InAlSe3 [Cmc2_1] by rev-vdW-DF2 -> formation energy -0.68 eV/atom
CuTi6Nb3O20 [P2/c], spin-unpolarized by HSE06 -> formation energy -2.86 eV/atom
Li4IrCu [P6/mmm] by r²SCAN -> formation energy -0.07 eV/atom
Bi2Sn2Se5 [P-3m1] by HSE06+D3 -> formation energy -0.44 eV/atom